{"compound": "ScNb2O2N3", "space_group": "#63", "method": "DFT (r2SCAN)", "calculated electronic band gap [eV]": 1.32}
{"compound": "Y5Ir3", "space_group": "#130", "method": "DFT (r2SCAN)", "vF [10⁵ m/s]": 1.80}
{"compound": "KZnGaAl2P4", "space_group": "#156", "system": "temperature: 300", "method": "Boltzmann equation in PET-MAD, on a structure that the potential relaxed and DFT didn't", "ratio of coherences' conductivity κC to total lattice thermal conductivity at 300 K (Boltzmann equation, machine-learned force field) [%]": 0.79, "fraction of the scattering of heat-carrying phonons arising from four-phonon (4ph) processes at 300 K in a Boltzmann transport calculation with a machine learning interatomic potential (MLIP) [%]": 10.8, "phonon mean free path at which the normalized cumulative κL reaches 0.5 (BTE with an MLFF, T = 300 K) [nm]": 34.0, "aa component of the lattice thermal conductivity tensor at 300 K (phonon Boltzmann equation, ML interatomic potential) [W m-1 K-1]": 18.00, "b-axis lattice thermal conductivity at 300 K (machine-learned interatomic potential, phonon BTE) [W m-1 K-1]": 18.00, "c-axis lattice thermal conductivity at 300 K from the Boltzmann transport equation with a machine-learned potential [W m-1 K-1]": 2.15}
{"compound": "Sm3Si6N11", "space_group": "#100", "method": "DFT (r2SCAN)", "modulus of rigidity [GPa]": 107, "Young's modulus E [GPa]": 262}
{"compound": "Be2SnGeP4", "space_group": "I-4", "method": "DFT (r2SCAN)", "calculated Eg (direct) [eV]": 1.45}
{"compound": "AlSiCN", "space_group": "P3m1", "method": "hybrid DFT (HSE06)", "cell volume per atom [A^3/atom]": 10.3}
{"compound": "GeSi4C5", "space_group": "#44", "method": "DFT (r2SCAN)", "electronic dielectric permittivity εel (r2SCAN meta-GGA)": 6.74}
{"compound": "delafossite CuScO2", "space_group": "#166", "system": "temperature: 300", "method": "hybrid DFT (HSE06)", "largest principal value of the lattice thermal conductivity tensor at 300 K (HSE06, phonon BTE) [W m-1 K-1]": 47.16, "mean lattice contribution to the thermal conductivity at 300 K with all elements monoisotopic (Boltzmann equation, HSE06) [W m-1 K-1]": 33.23, "relative weight of the four-phonon channel in the scattering of phonons that carry heat, from HSE06-based Boltzmann transport at 300 K [%]": 10.0, "phonon mean-free-path at a normalised accumulated thermal conductivity of 0.5 at 300 K (Peierls–Boltzmann equation, HSE06) [nm]": 120.0, "κL along a at 300 K (HSE06, BTE) [W m-1 K-1]": 24.99, "lattice thermal conductivity along the b axis at 300 K from the Boltzmann transport equation with HSE06 [W m-1 K-1]": 24.99}